| Compound | Space group | Case | Method | Remark | Result |
|---|---|---|---|---|---|
| 4H-silicon carbide | - | complex of substitutional F on the C site and substitutional vanadium on the Si site, 4H polytype, charge +3, spin 1/2, on the quasi-cubic site of C and the quasi-cubic site of Si, about C1 symmetry, nucleus: F with 1 Si at 1.82 Å, part of the defect, 2.82 Å from the atom with the most spin | hybrid DFT (HSE06) | rough, as it's sensitive to the k-mesh; in a test radical the isotropic part was over 25% off the all-electron value | smallest-magnitude principal value of the ¹⁹F hyperfine tensor 1.36 MHz; intermediate-magnitude principal value of the ¹⁹F hyperfine tensor -1.98 MHz; ¹⁹F principal hyperfine coupling constant (largest in magnitude) 6.61 MHz; core-polarization contribution to the isotropic ¹⁹F hyperfine constant 0.04 MHz |
| m-hafnia | - | Feᵢ, charge state +2, 2 unpaired electrons | PBEsol (partly with r2SCAN force constants) + T-matrix | not checked against measurements; the defect's scattering is probably a little low; a charged defect's resonance can depend on the cell's size; leaves out scattering by the defect's spin or reorientation; the host's anharmonic force constants fit less well than usual; sensitive to a small gap between the defect's levels | lowest resonance frequency in phonon scattering from the phase shifts, including broad resonances 4.6 THz |
| reaction between adsorbed Al(N(CH₃)₂)3 and adsorbed NiCl₂ yielding Al(N(CH₃)₂)3Cl and NiCl adsorbates on aluminum-terminated Ni₂Al₃(101̄1) | - | - | harmonic transition-state theory on RPBE//rev-vdW-DF2 | - | log10 k_fwd (s⁻¹ per site, unit coverages) at 200 °C -3.9; log10 k_fwd (s⁻¹ per site, unit coverages) at 300 °C -1.2; log10 k_fwd (s⁻¹ per site, unit coverages) at 400 °C 0.7; log10 of the reverse rate constant in s⁻¹ at 300 °C, per site at unit coverages 6.7 |
| wurtzite GaN | P63mc | Be on Ga's site, charge 0, spin 1/2, about C3v symmetry, nucleus: Ga with 4 N at 1.93 to 1.95 Å, 1.94 Å from the atom with the most spin, mean of 3 alike | hybrid DFT (HSE06) | the isotropic part lacks core polarization | ⁶⁹Ga principal hyperfine coupling constant (smallest in magnitude) -94.8 MHz; gallium-69 hyperfine parameter along the principal axis of second-strongest coupling -95.2 MHz; principal value of A(⁶⁹Ga) with the greatest magnitude -96.7 MHz |
| zinc-blende GaAs | F-43m | Ga on As's site next to O on As's site, charge +1, atom: O with 3 Ga at 1.98 to 2.01 Å, part of the defect | PBEsol ΔSCF on r2SCAN geometries | such values missed their lab check; the ground state's spin is unsure; one k-point can split like atoms by about 0.3 eV; less sure, as charge may have moved towards the hole | O 1s core-level binding energy shift relative to substitutional O on the As site in charge state +1 -0.09 eV |
| monoclinic zirconium dioxide | P2₁/c | N_O-Si_Zr, charge +2, spin 1/2, on the O site with 3 Zr at a mean 2.09 Å, about C1 symmetry, nucleus: O with 3 Zr at 2.05 to 2.15 Å, 2.69 Å from the atom with the most spin | DD-PBE0 on HSE06 geometries | - | ¹⁷O hyperfine coupling (A_xx + A_yy + A_zz)/3 -2.89 MHz; anisotropic ¹⁷O hyperfine coupling constant b (A∥ = a + 2b) -2.04 MHz; local spin population from Voronoi analysis 0.011 electrons |
| interstitial Ge in amorphous AlN | - | net charge 0, mean of per-cell minimum-energy sites | HSE06 on r2SCAN geometries | not checked against measurements; a learned potential made the glass | solution energy referenced to the isolated Ge atom -1.59 eV |
| tungsten disilicide (WSi₂) | I4/mmm | vacancy-mediated migration of Be, Si-site substitutional–vacancy pair, vacancy also on the Si site | optB86b-vdW on r2SCAN geometries | the same calculation in r2SCAN missed its lab check; may not be converged with the cell's size | extrinsic diffusion activation energy (fixed vacancy concentration) 0.99 eV |